Simulation summary

When BaIn2Ga4 (space group Immm) is calculated with r²SCAN, the elastic constant C11 is 85.6 GPa, the elastic constant C12 is 27.1 GPa, the elastic constant C13 is 27.1 GPa, the elastic constant C22 is 74.5 GPa, the elastic constant C23 is 24.2 GPa and the elastic constant C33 is 123 GPa. When MgRh5Ga4 (space group P4/mmm) is calculated with r²SCAN, the elastic constant C11 is 312 GPa, the elastic constant C12 is 133 GPa, the elastic constant C13 is 125 GPa, the elastic constant C33 is 295 GPa, the elastic constant C44 is 87.7 GPa and the elastic constant C66 is 93.2 GPa.